Compound	Case	Functional	Remark	Zr contribution to the conduction band minimum [%]	CBM spin splitting (minority − majority) [eV]
GaAs (F-43m) with a substitutional zirconium concentration of 1.4×10²¹ cm⁻³ (6.25% of the gallium sublattice)	neutral dopants in a periodic supercell, undoped r2SCAN lattice parameters, without SOC	LAK on r2SCAN geometries	not checked against measurements	0.2	0.011